First-principles data

NaBaLaCl6 (space group P3) by r²SCAN+rVV10 => ΔHf -2.77 eV per atom
orthorhombic KBeAs (space group Cmcm) by hybrid DFT (HSE06) => ΔHf -0.47 eV per atom
rhombohedral YZrAs2 (space group R-3m) by DFT (r2SCAN) => ΔHf -1.55 eV per atom
orthorhombic CaCuIn2 (space group Cmcm) by DFT (r2SCAN) => ΔHf -0.41 eV per atom